Calculations on C on O's site with added H near the interface of amorphous SiO2 on β-Ga2O3(-201) (3.2 Å into the β-Ga2O3 from interface 1) with DFT-HSE06 (remark: one site in one model; a metastable level; the passivant doesn't stay bonded at the defect; its depth differs with its charge; this method missed its lab check) yield a transition level above valence band of β-Ga2O3 (0/-1) of 1.99 eV.